{"formula": "ordered Hf0.5Zr0.5O2", "sg": "Pc, No. 7", "case": "vacancy on the Hf sublattice, polar orthorhombic phase, Hf and Zr in alternate (001) planes, charge -3, spin 1/2, about C1 symmetry, nucleus: Zr with 7 O at 2.00 to 2.31 Å, 2.14 Å from the atom with the most spin", "xc": "PBEsol on HSE06 geometries", "remark": "this charge is never the stable one", "quadrupole coupling eQVzz/h of ⁹¹Zr [MHz]": 21.0, "net spin on the atom (in its Voronoi cell) [electrons]": -0.009}
{"formula": "monoclinic ZrO2", "sg": "P21/c", "case": "C on O's site, charge +3, spin 1/2, on the O site with 3 Zr at a mean 2.09 Å, about C1 symmetry, nucleus: Zr with 6 O at 2.06 to 2.21 Å and 1 C at 2.33 Å, 2.33 Å from the atom with the most spin", "xc": "PBEsol on HSE06 geometries", "quadrupole coupling eQVzz/h of ⁹¹Zr [MHz]": 37.6, "net spin on the atom (in its Voronoi cell) [electrons]": 0.112}